Relaxed structures from a DFT study of Se on Si's site at the intrinsic stacking fault on (111) in SiC (F-43m)

They can include metastable forms, forms that only their symmetry keeps from distorting, and reference structures, such as a clean host or a free molecule. Many lattices were held, and may come from another functional. Learned potentials proposed many of the starting structures, and made any amorphous part.

A periodic cell with the fault and a point defect at one site (132 C, 1 Se and 131 Si atoms), relaxed in r2SCAN:
264
Lattice="9.2362 -5.3325 0 0 10.6651 0 0 0 27.6685" pbc="T T T"
C 4.621 -2.665 1.876
C 7.7 -2.665 1.876
C 0.004 0.002 1.875
C 3.082 0.002 1.875
C 6.161 0.001 1.876
C 1.543 2.668 1.875
C 4.622 2.668 1.875
C 7.701 2.668 1.875
C 0.003 5.334 1.876
C 3.082 5.334 1.876
C 6.161 5.334 1.875
C 1.543 8 1.876
Si 6.161 -3.553 2.503
Si 1.543 -0.887 2.502
Si 4.621 -0.887 2.502
Si 7.7 -0.887 2.503
Si 0.004 1.779 2.502
Si 3.083 1.779 2.502
Si 6.162 1.779 2.503
Si 1.543 4.445 2.502
Si 4.622 4.446 2.503
Si 7.701 4.446 2.502
Si 0.003 7.111 2.503
Si 3.082 7.111 2.503
C 6.16 -3.554 4.388
C 1.543 -0.888 4.387
C 4.62 -0.887 4.386
C 7.7 -0.888 4.388
C 0.003 1.779 4.387
C 3.083 1.779 4.387
C 6.161 1.779 4.387
C 1.543 4.444 4.386
C 4.622 4.445 4.387
C 7.701 4.445 4.386
C 0.003 7.111 4.388
C 3.082 7.111 4.388
Si 7.7 -4.443 5.014
Si 3.082 -1.776 5.015
Si 6.159 -1.775 5.014
Si 1.543 0.89 5.014
Si 4.622 0.891 5.014
Si 7.7 0.89 5.016
Si 0.003 3.556 5.015
Si 3.083 3.557 5.014
Si 6.162 3.557 5.013
Si 1.542 6.22 5.014
Si 4.621 6.222 5.016
Si 0.003 8.889 5.014
C 7.7 -4.443 6.899
C 3.081 -1.776 6.9
C 6.157 -1.774 6.898
C 1.544 0.89 6.899
C 4.623 0.892 6.897
C 7.7 0.889 6.902
C 0.003 3.555 6.9
C 3.084 3.557 6.897
C 6.164 3.558 6.896
C 1.542 6.218 6.898
C 4.62 6.223 6.902
C 0.003 8.888 6.899
Si 4.619 -2.665 7.529
Si 7.693 -2.663 7.519
Si 0.004 0.001 7.521
Si 3.086 0.006 7.524
Si 6.159 0.002 7.529
Si 1.549 2.669 7.524
Si 4.625 2.67 7.526
Si 7.7 2.667 7.528
Si 0.002 5.332 7.529
Si 3.082 5.332 7.529
Si 6.16 5.334 7.528
Si 1.541 7.993 7.519
C 4.617 -2.665 9.416
C 7.686 -2.662 9.403
C 0.006 0.003 9.415
C 3.087 0.006 9.408
C 6.158 0.002 9.416
C 1.549 2.67 9.408
C 4.626 2.67 9.401
C 7.701 2.666 9.413
C 0.001 5.33 9.415
C 3.081 5.331 9.416
C 6.16 5.335 9.413
C 1.539 7.986 9.403
Si 1.56 -0.898 9.987
Si 4.618 -0.887 10.044
Si 7.696 -0.886 10.041
Si 0.003 1.798 9.988
Si 6.157 1.782 10.044
Si 9.234 1.773 10.043
Si 1.542 4.442 10.044
Si 4.622 4.44 10.044
Si 7.693 4.441 10.037
Si 3.081 7.107 10.041
Si 6.153 7.11 10.043
Si 3.087 1.782 10.063
C 9.113 -3.451 11.852
C 4.626 -0.885 11.933
C 7.687 -0.883 11.931
C 3.152 1.82 11.899
C 6.169 1.774 11.931
C 9.23 1.758 11.932
C 1.547 4.448 11.933
C 7.685 4.436 11.917
C 4.621 4.455 11.931
C 3.079 7.098 11.931
C 6.138 7.114 11.932
C 1.568 9.617 11.852
Si 4.604 0.905 12.548
Si 3.086 3.534 12.548
Si 3.124 -1.802 12.562
Si 6.157 -1.777 12.563
Si 7.691 0.888 12.56
Si 6.149 3.549 12.55
Si 9.209 3.535 12.568
Si 0.001 3.605 12.561
Si 1.54 6.22 12.563
Si 4.615 6.216 12.56
Si 7.666 6.207 12.568
Se 1.079 0.623 12.728
C 7.688 -4.436 14.462
C 3.079 -1.776 14.456
C 6.157 -1.777 14.458
C 4.623 0.888 14.452
C 7.697 0.886 14.456
C 0.002 3.554 14.456
C 3.081 3.559 14.452
C 6.159 3.556 14.45
C 1.54 6.22 14.458
C 4.616 6.223 14.456
C 0.003 8.876 14.462
C 1.542 0.89 14.593
Si 9.197 -3.534 15.137
Si 4.621 -0.884 15.088
Si 7.693 -0.886 15.088
Si 3.118 1.8 15.091
Si 6.16 1.778 15.082
Si 9.235 1.767 15.093
Si 1.545 4.443 15.088
Si 4.62 4.446 15.082
Si 7.697 4.443 15.086
Si 3.08 7.105 15.088
Si 6.148 7.114 15.093
Si 1.538 9.731 15.137
C 6.155 -3.554 16.985
C 9.23 -3.549 17.007
C 4.618 -0.888 16.982
C 7.697 -0.889 16.982
C 3.083 1.78 16.986
C 6.159 1.778 16.978
C 1.54 4.443 16.982
C 4.619 4.444 16.978
C 7.699 4.445 16.981
C 0 7.107 16.985
C 3.079 7.11 16.982
C 1.541 9.768 17.007
Si 3.086 -1.783 17.618
Si 6.157 -1.777 17.609
Si 1.543 0.891 17.616
Si 4.622 0.889 17.61
Si 7.695 0.889 17.609
Si 9.231 3.549 17.617
Si 0 3.564 17.618
Si 3.081 3.558 17.61
Si 6.157 3.554 17.605
Si 1.54 6.22 17.609
Si 4.617 6.22 17.609
Si 7.689 6.219 17.617
C 3.082 -1.779 19.499
C 6.158 -1.777 19.494
C 1.541 0.89 19.497
C 4.62 0.889 19.494
C 7.697 0.889 19.494
C 0.001 3.558 19.499
C 3.08 3.556 19.494
C 6.158 3.555 19.492
C 9.235 3.554 19.498
C 1.54 6.222 19.494
C 4.618 6.221 19.494
C 7.696 6.221 19.498
Si 4.621 -2.667 20.125
Si 7.697 -2.665 20.124
Si 0 0 20.124
Si 3.081 0 20.124
Si 6.158 0 20.123
Si 1.541 2.668 20.124
Si 4.619 2.667 20.121
Si 7.696 2.666 20.124
Si 0 5.335 20.124
Si 3.08 5.333 20.123
Si 6.157 5.331 20.124
Si 1.54 7.998 20.124
C 4.62 -2.666 22.009
C 7.698 -2.666 22.008
C 0.001 0.001 22.008
C 3.08 0.001 22.008
C 6.159 0.001 22.008
C 1.541 2.667 22.008
C 4.62 2.667 22.007
C 7.698 2.667 22.008
C 0.001 5.334 22.009
C 3.08 5.333 22.008
C 6.158 5.333 22.008
C 1.541 7.999 22.008
Si 6.159 -3.555 22.636
Si 1.541 -0.888 22.635
Si 4.62 -0.888 22.636
Si 7.698 -0.888 22.636
Si 0.002 1.778 22.635
Si 3.081 1.779 22.635
Si 6.159 1.778 22.635
Si 1.541 4.445 22.636
Si 4.619 4.444 22.635
Si 7.698 4.444 22.635
Si 0.001 7.111 22.636
Si 3.08 7.111 22.636
C 6.16 -3.554 24.52
C 1.542 -0.887 24.52
C 4.62 -0.888 24.52
C 7.699 -0.888 24.52
C 0.002 1.779 24.52
C 3.081 1.779 24.52
C 6.16 1.779 24.52
C 1.542 4.445 24.52
C 4.62 4.445 24.52
C 7.699 4.445 24.52
C 0.002 7.112 24.52
C 3.081 7.111 24.52
Si 7.699 -4.443 25.147
Si 3.081 -1.776 25.147
Si 6.16 -1.776 25.147
Si 1.542 0.89 25.147
Si 4.621 0.89 25.147
Si 7.699 0.89 25.147
Si 0.002 3.556 25.147
Si 3.081 3.556 25.147
Si 6.16 3.556 25.147
Si 1.542 6.223 25.147
Si 4.62 6.222 25.147
Si 0.002 8.889 25.147
C 7.7 -4.442 27.032
C 3.082 -1.776 27.032
C 6.161 -1.776 27.032
C 1.543 0.89 27.032
C 4.621 0.89 27.032
C 7.7 0.89 27.032
C 0.003 3.556 27.032
C 3.082 3.556 27.032
C 6.161 3.557 27.032
C 1.543 6.223 27.032
C 4.621 6.223 27.032
C 0.003 8.889 27.032
Si 4.621 -2.665 27.659
Si 7.7 -2.665 27.66
Si 0.004 0.002 27.659
Si 3.082 0.002 27.659
Si 6.161 0.001 27.659
Si 1.543 2.668 27.659
Si 4.622 2.668 27.659
Si 7.7 2.668 27.659
Si 0.003 5.334 27.659
Si 3.082 5.334 27.659
Si 6.161 5.334 27.659
Si 1.543 8 27.66

A periodic cell with the fault and a point defect at one site (132 C, 1 Se and 131 Si atoms), relaxed in r2SCAN:
264
Lattice="9.2362 -5.3325 0 0 10.6651 0 0 0 27.6685" pbc="T T T"
C 7.694 -2.666 1.876
C 3.076 0 1.876
C 6.155 0 1.876
C 9.234 0 1.876
C 1.537 2.666 1.876
C 4.616 2.666 1.877
C 7.694 2.666 1.876
C 3.076 5.333 1.876
C 6.155 5.333 1.876
C 9.234 5.333 1.876
C 1.537 7.999 1.877
C 4.615 7.999 1.876
Si 9.233 -3.555 2.503
Si 4.615 -0.888 2.502
Si 7.694 -0.888 2.503
Si 3.076 1.778 2.503
Si 6.155 1.778 2.504
Si 9.234 1.777 2.504
Si 1.537 4.443 2.503
Si 4.616 4.444 2.504
Si 7.694 4.444 2.503
Si 3.076 7.11 2.504
Si 6.154 7.11 2.503
Si 1.537 9.777 2.503
C 9.233 -3.555 4.388
C 4.615 -0.888 4.386
C 7.694 -0.888 4.388
C 3.076 1.777 4.388
C 6.156 1.778 4.389
C 9.234 1.777 4.389
C 1.537 4.443 4.387
C 4.616 4.444 4.389
C 7.695 4.444 4.387
C 3.076 7.11 4.389
C 6.154 7.111 4.388
C 1.537 9.776 4.388
Si 3.077 -1.777 5.014
Si 6.153 -1.776 5.014
Si 9.233 -1.777 5.014
Si 1.536 0.889 5.014
Si 4.616 0.889 5.014
Si 7.695 0.889 5.017
Si 3.076 3.555 5.016
Si 6.157 3.556 5.015
Si 9.234 3.555 5.016
Si 1.537 6.219 5.015
Si 4.616 6.221 5.017
Si 7.693 6.222 5.015
C 7.692 -4.442 6.898
C 6.151 -1.775 6.897
C 9.231 -1.776 6.898
C 1.536 0.89 6.899
C 4.616 0.889 6.9
C 7.695 0.889 6.902
C 3.076 3.554 6.901
C 6.159 3.557 6.899
C 9.235 3.556 6.901
C 1.537 6.217 6.899
C 4.616 6.221 6.902
C 3.076 8.888 6.9
Si 9.23 -5.327 7.525
Si 7.69 -2.663 7.527
Si 3.075 0.001 7.522
Si 6.155 0.001 7.528
Si 9.233 -0.002 7.53
Si 1.531 2.668 7.525
Si 4.622 2.669 7.52
Si 7.697 2.667 7.53
Si 3.077 5.331 7.53
Si 6.157 5.334 7.53
Si 1.538 7.993 7.52
Si 4.615 7.998 7.528
C 9.228 -5.327 9.409
C 7.689 -2.663 9.402
C 3.073 0.003 9.416
C 6.156 0.003 9.413
C 9.234 -0.002 9.417
C 1.53 2.669 9.408
C 4.629 2.671 9.404
C 7.699 2.668 9.416
C 3.078 5.329 9.416
C 6.158 5.334 9.417
C 1.541 7.986 9.404
C 4.614 7.998 9.413
Si 6.158 -3.551 10.044
Si 4.622 -0.892 10.038
Si 7.693 -0.893 10.044
Si 3.076 1.798 9.988
Si 6.162 1.777 10.044
Si 9.235 1.774 10.042
Si 1.537 4.441 10.045
Si 4.62 4.446 10.042
Si 7.698 4.446 10.045
Si 3.081 7.105 10.044
Si 1.52 9.767 9.988
Si 9.228 -3.551 10.064
C 9.163 -3.513 11.899
C 4.631 -0.896 11.917
C 7.694 -0.878 11.932
C 6.178 1.781 11.932
C 3.202 1.881 11.853
C 1.532 4.448 11.933
C 4.628 4.449 11.932
C 7.69 4.448 11.933
C 0 7.098 11.932
C 3.086 7.09 11.932
C 6.147 7.106 11.932
C 1.511 9.617 11.853
Si 7.712 -4.428 12.549
Si 9.23 -1.799 12.549
Si 6.167 -1.783 12.551
Si 4.649 0.875 12.568
Si 7.7 0.883 12.561
Si 9.192 3.53 12.562
Si 3.078 3.605 12.562
Si 6.159 3.555 12.564
Si 1.539 6.22 12.564
Si 4.625 6.22 12.561
Si 3.107 8.867 12.568
Se 2 0.622 12.729
C 6.156 -1.777 14.451
C 9.235 -1.774 14.452
C 4.627 0.896 14.463
C 7.699 0.89 14.456
C 3.078 3.554 14.457
C 6.159 3.556 14.459
C 1.539 6.219 14.459
C 4.618 6.218 14.456
C 7.693 6.22 14.453
C 0 8.888 14.457
C 3.077 8.875 14.462
C 1.537 0.889 14.594
Si 9.198 -3.533 15.091
Si 4.619 -0.89 15.086
Si 7.695 -0.888 15.083
Si 3.118 1.798 15.138
Si 6.168 1.781 15.093
Si 1.534 4.442 15.089
Si 4.622 4.446 15.089
Si 7.695 4.449 15.089
Si 0 7.104 15.089
Si 3.081 7.099 15.093
Si 6.155 7.11 15.083
Si 1.541 9.731 15.138
C 6.157 -3.556 16.978
C 9.232 -3.554 16.986
C 4.616 -0.889 16.981
C 7.696 -0.889 16.978
C 3.085 1.782 17.008
C 6.161 1.778 16.986
C 1.539 4.442 16.983
C 4.619 4.443 16.982
C 7.698 4.443 16.983
C 0 7.109 16.982
C 3.079 7.106 16.985
C 1.538 9.767 17.008
Si 6.158 -1.779 17.606
Si 9.234 -1.776 17.61
Si 1.536 0.89 17.617
Si 4.626 0.886 17.618
Si 7.698 0.886 17.609
Si 9.229 3.549 17.619
Si 3.08 3.563 17.619
Si 6.158 3.555 17.61
Si 1.539 6.219 17.61
Si 4.62 6.22 17.609
Si 7.693 6.221 17.61
Si 3.085 8.881 17.618
C 6.157 -1.778 19.493
C 9.235 -1.777 19.495
C 1.538 0.889 19.498
C 4.619 0.887 19.499
C 7.697 0.887 19.495
C 3.078 3.557 19.499
C 6.157 3.554 19.495
C 9.233 3.553 19.5
C 1.538 6.221 19.495
C 4.618 6.221 19.495
C 7.695 6.22 19.495
C 3.08 8.886 19.499
Si 4.619 -2.668 20.124
Si 7.696 -2.667 20.122
Si 3.079 -0.001 20.125
Si 6.159 -0.002 20.124
Si 1.538 2.667 20.124
Si 4.618 2.666 20.125
Si 7.694 2.664 20.125
Si -0.001 5.332 20.124
Si 3.078 5.334 20.125
Si 6.156 5.332 20.124
Si 9.234 5.332 20.125
Si 1.538 7.997 20.125
C 7.695 -2.667 22.008
C 3.077 0 22.009
C 6.157 -0.001 22.009
C 9.235 0 22.009
C 1.538 2.666 22.009
C 4.617 2.666 22.009
C 7.695 2.665 22.01
C 3.077 5.333 22.009
C 6.156 5.332 22.009
C 9.234 5.332 22.009
C 1.538 7.998 22.009
C 4.617 7.998 22.009
Si 9.234 -3.555 22.636
Si 4.617 -0.889 22.636
Si 7.696 -0.889 22.636
Si 3.077 1.777 22.636
Si 6.156 1.777 22.637
Si 9.235 1.777 22.636
Si 1.538 4.444 22.636
Si 4.617 4.444 22.636
Si 7.695 4.443 22.636
Si 3.078 7.11 22.637
Si 6.156 7.11 22.636
Si 1.537 9.776 22.636
C 9.234 -3.555 24.52
C 4.616 -0.889 24.521
C 7.695 -0.889 24.521
C 3.076 1.777 24.521
C 6.155 1.777 24.521
C 9.234 1.777 24.521
C 1.537 4.444 24.521
C 4.616 4.444 24.521
C 7.694 4.443 24.521
C 3.077 7.11 24.521
C 6.155 7.11 24.521
C 1.537 9.776 24.521
Si 6.155 -1.778 25.148
Si 9.234 -1.778 25.148
Si 1.537 0.889 25.148
Si 4.616 0.889 25.148
Si 7.695 0.888 25.148
Si 3.076 3.555 25.148
Si 6.155 3.555 25.148
Si 9.234 3.555 25.148
Si 1.537 6.221 25.148
Si 4.616 6.221 25.148
Si 7.695 6.221 25.148
Si 3.076 8.887 25.148
C 6.155 -1.778 27.033
C 9.234 -1.778 27.033
C 1.537 0.889 27.032
C 4.615 0.889 27.033
C 7.694 0.889 27.033
C 3.076 3.555 27.033
C 6.155 3.555 27.033
C 9.234 3.555 27.033
C 1.537 6.221 27.033
C 4.616 6.221 27.033
C 7.694 6.221 27.033
C 3.076 8.888 27.033
Si 7.694 -2.666 27.66
Si 3.076 0 27.66
Si 6.155 0 27.66
Si 9.234 0 27.66
Si 1.537 2.666 27.66
Si 4.616 2.666 27.66
Si 7.694 2.666 27.66
Si 3.076 5.333 27.66
Si 6.155 5.333 27.66
Si 9.234 5.333 27.66
Si 1.537 7.999 27.66
Si 4.615 7.999 27.66

A periodic cell with the fault and a point defect at one site (132 C, 1 Se and 131 Si atoms), relaxed in r2SCAN:
264
Lattice="9.2362 -5.3325 0 0 10.6651 0 0 0 27.6685" pbc="T T T"
C 4.62 -2.667 1.871
C 7.698 -2.667 1.872
C 0.002 -0.001 1.871
C 3.08 -0.001 1.871
C 6.159 -0.001 1.871
C 1.541 2.665 1.871
C 4.621 2.665 1.872
C 7.699 2.665 1.871
C 0.002 5.331 1.871
C 3.081 5.331 1.871
C 6.16 5.332 1.871
C 1.541 7.997 1.872
Si 6.158 -3.556 2.494
Si 1.541 -0.89 2.493
Si 4.619 -0.889 2.492
Si 7.698 -0.889 2.494
Si 0.002 1.776 2.493
Si 3.08 1.777 2.493
Si 6.16 1.777 2.494
Si 1.541 4.442 2.492
Si 4.62 4.443 2.494
Si 7.699 4.443 2.492
Si 0.001 7.108 2.494
Si 3.081 7.108 2.494
C 6.157 -3.555 4.381
C 1.541 -0.891 4.379
C 4.618 -0.889 4.377
C 7.697 -0.889 4.381
C 0.001 1.777 4.379
C 3.081 1.777 4.379
C 6.16 1.777 4.381
C 1.54 4.441 4.377
C 4.621 4.444 4.38
C 7.7 4.444 4.377
C 0.001 7.107 4.381
C 3.08 7.107 4.381
Si 7.697 -4.444 5
Si 6.156 -1.777 5.001
Si 1.541 0.888 4.999
Si 4.621 0.889 5
Si 7.698 0.888 5.006
Si 0 3.554 5
Si 3.081 3.555 5
Si 6.162 3.556 5.001
Si 1.541 6.216 5.001
Si 4.619 6.22 5.006
Si 0.001 8.885 5
Si 3.08 8.885 5
C 7.696 -4.443 6.886
C 6.151 -1.774 6.885
C 9.234 -1.778 6.886
C 1.541 0.887 6.886
C 4.622 0.89 6.886
C 7.698 0.888 6.895
C 3.083 3.555 6.886
C 6.166 3.558 6.885
C 1.541 6.211 6.885
C 4.619 6.22 6.895
C 0.002 8.883 6.886
C 3.08 8.883 6.886
Si 4.617 -2.666 7.517
Si 7.688 -2.662 7.5
Si 3.084 -0.003 7.501
Si 6.157 0 7.517
Si 1.541 2.669 7.501
Si 4.629 2.67 7.499
Si 7.7 2.666 7.517
Si 0.001 5.329 7.517
Si 3.08 5.329 7.517
Si 6.161 5.333 7.517
Si 9.234 5.329 7.501
Si 1.541 7.986 7.499
C 7.682 -2.658 9.38
C 3.083 -0.003 9.387
C 6.157 0.001 9.409
C 1.541 2.67 9.387
C 4.635 2.674 9.38
C 7.701 2.666 9.409
C 0 5.328 9.409
C 3.081 5.329 9.408
C 6.161 5.334 9.409
C 9.234 5.329 9.387
C 1.54 7.979 9.379
C 4.616 7.999 9.408
Si 6.156 -3.554 10.031
Si 9.222 -3.547 9.966
Si 4.619 -0.889 10.032
Si 7.695 -0.889 10.031
Si 3.096 1.786 9.966
Si 6.161 1.779 10.031
Si 1.541 4.442 10.032
Si 4.622 4.444 10.031
Si 7.698 4.443 10.032
Si 0.002 7.106 10.031
Si 3.079 7.106 10.031
Si 1.541 9.756 9.965
C 9.143 -3.5 11.825
C 3.173 1.831 11.825
C 1.541 9.664 11.823
C 6.153 -3.551 11.924
C 4.615 -0.887 11.926
C 7.69 -0.887 11.924
C 6.164 1.782 11.924
C 1.54 4.438 11.926
C 4.626 4.445 11.924
C 7.702 4.446 11.926
C 0.002 7.102 11.923
C 3.078 7.101 11.924
Se 1.54 0.886 12.49
Si 6.156 -1.777 12.57
Si 9.229 -1.753 12.572
Si 4.645 0.883 12.572
Si 7.698 0.888 12.566
Si 9.22 3.534 12.572
Si 3.087 3.579 12.572
Si 6.161 3.556 12.57
Si 1.54 6.217 12.569
Si 4.619 6.22 12.566
Si 7.672 6.216 12.572
Si 3.098 8.867 12.572
C 7.706 -4.439 14.46
C 3.072 -1.773 14.459
C 6.156 -1.776 14.458
C 4.611 0.893 14.46
C 7.698 0.889 14.454
C 0.001 3.546 14.459
C 3.08 3.546 14.46
C 6.162 3.557 14.458
C 1.541 6.217 14.458
C 4.62 6.221 14.454
C 0.01 8.892 14.459
C 1.541 0.89 14.906
Si 6.159 -3.555 15.096
Si 4.614 -0.886 15.1
Si 7.698 -0.889 15.096
Si 6.158 1.778 15.096
Si 1.541 4.437 15.1
Si 4.62 4.443 15.096
Si 7.704 4.447 15.1
Si 0.002 7.11 15.096
Si 3.08 7.11 15.095
Si 9.231 -3.551 15.172
Si 3.087 1.781 15.172
Si 1.541 9.769 15.171
C 9.192 -3.529 17.048
C 4.614 -0.885 16.991
C 7.693 -0.884 16.984
C 3.126 1.804 17.048
C 6.166 1.779 16.984
C 1.541 4.436 16.991
C 4.625 4.449 16.984
C 7.705 4.447 16.992
C 0 7.103 16.984
C 3.083 7.103 16.984
C 6.152 7.112 16.984
C 1.541 9.724 17.048
Si 7.685 -4.438 17.638
Si 6.157 -1.776 17.614
Si 9.226 -1.769 17.638
Si 1.541 0.889 17.567
Si 4.634 0.894 17.638
Si 7.699 0.889 17.613
Si 3.092 3.563 17.638
Si 6.162 3.556 17.614
Si 1.542 6.218 17.614
Si 4.62 6.221 17.613
Si 0 8.873 17.638
Si 3.082 8.873 17.638
C 3.089 -1.782 19.515
C 6.162 -1.779 19.499
C 1.541 0.889 19.486
C 4.628 0.883 19.515
C 7.699 0.888 19.499
C 0.002 3.564 19.515
C 3.081 3.564 19.515
C 6.157 3.553 19.499
C 9.23 3.55 19.515
C 1.542 6.224 19.499
C 4.62 6.221 19.499
C 7.69 6.216 19.515
Si 4.624 -2.668 20.132
Si 7.7 -2.667 20.13
Si 0.005 0.002 20.124
Si 3.077 0.001 20.124
Si 6.163 -0.004 20.133
Si 1.541 2.662 20.124
Si 4.619 2.665 20.13
Si 7.695 2.665 20.132
Si 0.003 5.337 20.132
Si 3.08 5.336 20.132
Si 6.156 5.329 20.132
Si 1.541 8 20.13
C 4.623 -2.668 22.016
C 7.699 -2.667 22.015
C 0.003 0 22.012
C 3.081 0 22.012
C 6.163 -0.002 22.016
C 1.542 2.665 22.012
C 4.621 2.666 22.015
C 7.696 2.664 22.016
C 0.002 5.336 22.016
C 3.081 5.335 22.016
C 6.157 5.33 22.016
C 1.542 7.999 22.015
Si 6.161 -3.557 22.64
Si 1.542 -0.888 22.637
Si 4.62 -0.889 22.636
Si 7.701 -0.889 22.64
Si 0.004 1.776 22.636
Si 3.08 1.776 22.637
Si 6.159 1.776 22.64
Si 1.542 4.443 22.636
Si 4.619 4.443 22.64
Si 7.699 4.443 22.636
Si 0.002 7.111 22.64
Si 3.082 7.111 22.64
C 6.161 -3.557 24.524
C 1.542 -0.889 24.522
C 4.621 -0.89 24.523
C 7.7 -0.89 24.524
C 0.003 1.777 24.522
C 3.081 1.777 24.522
C 6.16 1.776 24.524
C 1.542 4.443 24.522
C 4.62 4.442 24.524
C 7.7 4.443 24.522
C 0.002 7.11 24.524
C 3.082 7.11 24.524
Si 7.7 -4.445 25.146
Si 3.081 -1.778 25.146
Si 6.16 -1.779 25.146
Si 1.542 0.888 25.145
Si 4.62 0.888 25.146
Si 7.7 0.888 25.147
Si 0.003 3.554 25.146
Si 3.081 3.554 25.146
Si 6.16 3.554 25.146
Si 1.542 6.221 25.146
Si 4.621 6.22 25.146
Si 0.003 8.887 25.146
C 7.699 -4.445 27.032
C 3.081 -1.778 27.032
C 6.159 -1.778 27.032
C 1.542 0.888 27.031
C 4.62 0.888 27.032
C 7.699 0.888 27.032
C 0.002 3.554 27.032
C 3.081 3.554 27.032
C 6.16 3.554 27.032
C 1.542 6.22 27.032
C 4.62 6.22 27.032
C 0.002 8.887 27.032
Si 4.62 -2.667 27.654
Si 7.699 -2.667 27.654
Si 0.002 -0.001 27.654
Si 3.081 -0.001 27.654
Si 6.159 -0.001 27.654
Si 1.541 2.665 27.654
Si 4.62 2.665 27.654
Si 7.699 2.666 27.654
Si 0.002 5.331 27.654
Si 3.081 5.331 27.654
Si 6.16 5.332 27.654
Si 1.542 7.998 27.654
